Simulation summary

HSE06 gives substitutional N on an O site near the amorphous Al₂O₃/amorphous InGaZnO₄ interface (0.6 Å into the amorphous InGaZnO4 from interface 2, at a site bonded to 1 Al + 1 Ga + 1 In) (remark: one site in one model; the glass itself may hold the carrier; this method missed its lab check; includes rebonding) a vertical level above valence band of amorphous InGaZnO4 (charge -1 to 0) of 0.50 eV, a relaxation energy after the vertical transition (charge -1 to 0) of 1.76 eV and a mass-weighted displacement ΔQ between the charge states (0/-1) of 11.7 amu^½ Å.
HSE06 predicts that substitutional Zn on an Si site near the amorphous SiO₂/amorphous InGaZnO₄ interface (2.3 Å into the amorphous SiO2 from interface 1, at a site bonded to 4 O) (remark: one site in one model; includes a wider rearrangement of the stack; involves a charge at which the stack's own anions bond to each other; not converged with the cell's size; this method missed its lab check; includes rebonding) has a vertical level above valence band of amorphous InGaZnO4 (charge +2 to +1) of 2.98 eV, a relaxation energy after the vertical transition (charge +2 to +1) of 2.08 eV and a mass-weighted displacement ΔQ between the charge states (+2/+1) of 12.7 amu^½ Å.